First-principles data

With r²SCAN+rVV10, we obtain for polar o-ZrO2 with 6.25% of the cations replaced by Al and 1.56% of the O sites left vacant as compensation (stress-free, one quasi-random Zr30Al2O63 cell, uniform polarization reversal with the polar and spacer layers swapping roles) (remark: this method missed its lab check; real films switch at far lower fields) an intrinsic coercive field from the path's steepest slope (forward) of 4.8 MV/cm and an intrinsic coercive field from the path's steepest slope (backward) of 2.6 MV/cm. With r²SCAN, we obtain for wurtzite AlN with In on 8.33% of the cation sites, with the dopants filling whole columns along c (stress-free, Al44In4N48 cell, uniform polarization reversal through the layered hexagonal structure) (remark: the same calculation in r2SCAN+rVV10 missed its lab check; real films switch at far lower fields) an intrinsic coercive field from the path's steepest slope (forward) of 36.9 MV/cm and an intrinsic coercive field from the path's steepest slope (backward) of 37.0 MV/cm.